Simulation summary

HISS predicts that interstitial Cl in amorphous In-Ga-Zn-O with an In:Ga:Zn atomic ratio of 2:1:1 (position occupied in the -1 charge state by chloride, with In–Cl bond distances of 2.58 and 2.65 Å, εF at the CBM, Cl chemical potential taken from ½Cl₂) (remark: a learned potential made the glass; not checked against measurements; one site in one model) has an energy of formation for charge state -1 of -2.03 eV.

r2SCAN+rVV10 predicts that one Mn atom on free-standing monolayer 1H-WSe2 with a vacancy of one W and three of its Se neighbours (cut from the upper face) (at the transition state for passing through) has an energy required to deform the sheet of 1.08 eV.

PBE0-D3(BJ) gives the gas-phase reaction Sn(tBu)(NMe2)3 + H2O → Sn(NMe2)3(OH) + isobutane (remark: not checked against measurements) a molar enthalpy of reaction, Δ_rH_m, at 298 K of -45.9 kJ/mol and a ΔS(298 K, 1 bar) for the reaction of 38 J/(mol K).

HSE06 (partly with r2SCAN force constants) + T-matrix and Boltzmann transport predicts that a Fe_In center in indium gallium zinc oxide (R3m) (modeled as ordered, defect of charge +2 with 3 unpaired spins, ignoring phonon scattering by free carriers, mean over all directions) (remark: the same calculation in r2SCAN missed its lab check on dopants that give free carriers; the defect's scattering is probably a little low; leaves out scattering by the defect's spin or reorientation; the change in the bonds probably reaches beyond the atoms calculated; the real, disordered material conducts heat much less well) has a phononic thermal conductivity at room temperature with 1 × 10¹⁷ defects per cubic centimeter of 25.4 W m⁻¹ K⁻¹, a lattice thermal conductivity at room temperature for a defect concentration of 1 × 10¹⁸ cm⁻³ of 25.3 W m⁻¹ K⁻¹, a phonon thermal conductivity at room temperature and a defect density of 1 × 10¹⁹ cm⁻³ of 24.7 W m⁻¹ K⁻¹, a lattice thermal conductivity at room temperature for a defect concentration of 1 × 10²⁰ cm⁻³ of 20.7 W m⁻¹ K⁻¹ and a phonon thermal conductivity at room temperature and a defect density of 1 × 10²¹ cm⁻³ of 12.0 W m⁻¹ K⁻¹.

PBE0-D3(BJ) predicts that the gas-phase reaction ZnI2 → ZnI + I has a length of the Zn-I bond to the dissociating ligand before dissociation of 2.396 Å, a total Mayer-Wiberg bond order to the leaving ligand of 0.58, a k_rel (relaxed force constant) of the bond undergoing dissociation of 184 N/m, a sum of Bader atomic charges over the leaving ligand in the reactant of -0.39 e and an electronic dissociation energy to frozen fragments of 339 kJ/mol.

optB88-vdW//rev-vdW-DF2 predicts that CCN(ads) → C2(ads) + N(ads) on the Ru(0001) surface (remark: the same calculation in rev-vdW-DF2 missed its lab check) has a forward barrier Ea,fwd, referenced to the adsorbed reactant of 1.28 eV.

HSE06-D3(BJ)//r2SCAN+rVV10 with a CCSD(T) cluster correction predicts that the etch step (*O)2SiF2 + H2S(g) → (*O)SiF2(SH) + *OH (H2S breaking the Si-O back bond; once the site has reacted with 1 HF) on α-cristobalite SiO₂(101) at a single-silanol coverage of 4.9 groups/nm² (computational cell spanning 1.63 nm² in the surface plane) (remark: r2SCAN+rVV10 missed its lab check on barriers; a higher saddle may lie on the way) has an activation barrier relative to the adsorbed reactants of 2.13 eV, a relative TS energy (separated reactants = 0) of 1.63 eV and a reverse activation energy of 1.07 eV.

LAK on r2SCAN geometries predicts that an In atom (with a share of the trapped electrons; neighbours O at 2.16, 2.16, 2.21, 2.29 and 2.29 Å; nearest metal In at 2.96 Å; 1.89 Å from the defect) at an O vacancy (charge 0; the missing O was bonded to 2 In and 1 Ga; nearest metals In at 1.7 Å, In at 1.9 Å, Ga at 2.3 Å, In at 3.3 Å and In at 3.7 Å) in amorphous In-Ga-Zn-O (In:Ga:Zn = 3:1:2) (remark: such values missed their lab check, which had only other elements; a learned potential made the glass; it may ionize in a larger cell) has a ¹¹⁵In quadrupolar coupling constant C_Q of 154 MHz and an EFG asymmetry parameter η of 0.23.

PBEsol gives wurtzite GaN containing 8.33 at.% yttrium relative to total cations ((0001) growth plane, +3% biaxial strain, one quasi-random Ga₄₄Y₄N₄₈ simulation cell, free of domain walls) (remark: the same calculation in r2SCAN+rVV10 missed its lab check) an effective piezoelectric coefficient d33,f of a clamped film along the film normal of 5.69 pm/V.

HSE06 gives an Al atom (bonded to 3 O at 1.73 to 1.88 Å; 1.6 Å from the defect's centre; 1.1 Å into the amorphous Al2O3 from the interface) at an O vacancy (charge 0; 1.2 Å into the amorphous Al2O3 from the interface) in a stack of bilayer of a-Al₂O₃ on top of a-SiO₂ (remark: one small model of the interface) an aluminum partial atomic charge (IAO scheme, ground state) of 0.90 e.

ωB97X-D3(BJ) gives the gas-phase protolysis SnCl4 + N2H4 → Sn(NH2NH)Cl3 + HCl a change in entropy from reactants to products at 298 K and 1 bar of 6.3 J/(mol K) and a ΔZPE of reaction of -13.0 kJ/mol.

ωB97M-V//ωB97X-D3(BJ) predicts that gaseous B(CF3)Cl2 (name: dichloro(trifluoromethyl)borane) has an E(cation, optimized) − E(cation, neutral geometry) of -1.00 eV and an energy change of the anion on relaxation from the neutral geometry of -0.52 eV.

PBEsol predicts that wurtzite ZnO containing 8.33 at.% beryllium relative to total cations ((0001) growth plane, +1% biaxial strain, one quasi-random Zn₄₄Be₄O₄₈ simulation cell, free of domain walls) (remark: not checked against measurements) has a second-order elastic constant C11 of 208 GPa, a second-order elastic constant C12 of 118 GPa, a second-order elastic constant C13 of 106 GPa, a second-order elastic constant C33 of 209 GPa and a second-order elastic constant C44 of 42 GPa.

r2SCAN on r2SCAN+rVV10 geometries gives the reaction Si-F + HBr → Si-Br + HF of one molecule with one Si-F bond in FSG dielectric (SiOF) with [F] = 7 at.% (Si₃₆F₈O₆₈) (for a single site chosen for its low-energy transition state, bond length 1.58 Å, the Si under attack bound to 1 F and 3 O and the departing F to 1 Si) (remark: not checked against measurements; the glass is a bond-switching model) a pre-reaction complex (PRC) formation energy from the free gas molecule and the empty glass host of -0.19 eV.

ωB97X-D3(BJ) gives gaseous W(C6H6)(CO)3⁻ (doublet, anion of: (benzene)tricarbonyltungsten) a Hirshfeld spin population on each CO ligand of 0.03.

scalar-relativistic r2SCAN gives a free pair of neutral beryllium and cobalt atoms (zero of energy at infinitely separated atoms, lowest electronic state obtained) (remark: not checked against measurements; r2SCAN's free Co atom has a configuration that isn't the lowest in CCSD(T)) an interaction energy at a separation of 1.2 Å of 4.916 eV, an interaction energy at a separation of 1.3 Å of 2.453 eV, an interaction energy at a separation of 1.4 Å of 0.887 eV, an interaction energy at a separation of 1.5 Å of -0.092 eV and an interaction energy at a separation of 1.6 Å of -0.682 eV.

r2SCAN+rVV10 gives the reaction Si-C + H2O → Si-OH + H-C of one molecule with one Si-C bond in a-SiCN:H with 39 at.% H (modeled as Si₃₆N₂₂C₂₈H₅₄) (at one 1.91 Å bond picked for a low transition state, with the attacked Si bonded to 1 N and 3 C, and the leaving C to 4 Si at angles of 99°, 102° and 108° to the bond, at the transition state) (remark: the glass is a bond-switching model; other bonds change too; the highest of 3 saddles) a Si···C separation of the attacked centre and the leaving atom of 2.52 Å, a Si–O_mol distance at the attacked Si of 1.75 Å, a distance between the attacking molecule's oxygen and the transferring hydrogen of 0.97 Å and a distance between the leaving C and the transferred H of 2.55 Å.

CCSD(T)//PBE0-D3(BJ) predicts that the gas-phase reaction SnCl3(OEt) → SnHCl3 + MeCHO (remark: not checked against measurements) has a molar enthalpy of reaction, Δ_rH_m, at 298 K of 85.1 kJ/mol.

rev-vdW-DF2 on r2SCAN+rVV10 geometries gives one H2O molecule on free-standing graphene with a divacancy (remark: r2SCAN+rVV10 missed its lab check on the few such cases measured; the molecule can also react with the sheet) an adsorption energy at the physisorption minimum (negative for binding) of -0.141 eV.

PBE0-D3(BJ)//ωB97X-D3(BJ) predicts that the gas-phase ion-pair formation e⁻ + BiMe3 → BiMe2⁺ + CH3⁻ + e⁻ (remark: not checked against measurements) has a thermodynamic threshold (T = 0 K) of 9.38 eV.

r2SCAN+rVV10//rev-vdW-DF2 gives the reaction 4 Cu(s) + O2(g) → 2 Cu2O(s) (remark: not checked against measurements) an electronic energy change of the reaction, ΔE of -2.95 eV, a ΔrG at 200 °C, pi = 1 bar for every gas of -2.21 eV, a ΔrG at 300 °C, pi = 1 bar for every gas of -2.06 eV and a ΔrG at 400 °C, pi = 1 bar for every gas of -1.92 eV.

r2SCAN + Boltzmann transport predicts that rock-salt SnAs (Fm-3m) (remark: this method missed its lab check; the phonons aren't converged) has an EMFP at 295 K (ρλ product / phonon-limited resistivity) of 10.2 nm and a current-weighted electron mean free path at 295 K of 10.4 nm.

ωB97M-V/SMD//B3LYP-D4 predicts that the second transition state in the aqueous cleavage of the Ge-Si bond of Ge(SiH3)2(OH)-SiH3 (a cluster model of SiGe) by F⁻ (3 further explicit waters, etchant at 1 mol/L, associative path; at this point: Ge-Si breaks) has a Wiberg bond index (WBI) for the Ge-Si bond to the departing group of 0.22, an intrinsic atomic orbital partial charge on the central germanium atom of 0.81 e and an IAO charge on the leaving Si of -0.22 e.

r2SCAN on r2SCAN+rVV10 geometries gives reacted EtSH (split into C2H5S (on Ga) and H (on N)) on clean GaN(101̄0) slab (adsorbate coverage of 1.01 per nm²) (remark: other products may be lower) an adsorbate-induced vacuum level shift relative to the adsorbate-free surface of -0.04 eV.